Simulation summary

AlTiN₂ (space group I4₁/amd, No. 141), phosphorus trapped by the aluminum vacancy; RPBE on rescaled r2SCAN geometries (remark: not checked against measurements; the small cell strains the interstitial, raising its energy; the lone vacancy reconstructs, with one Ti atom moved from its own site to a site of Al); log₁₀ c_v for 50% P trapping at 100 °C (c_v in vacancies per host atom): -47.2; log₁₀ c_v for 50% P trapping at 400 °C (c_v in vacancies per host atom): -26.4; log₁₀ c_v for 50% P trapping at 800 °C (c_v in vacancies per host atom): -16.7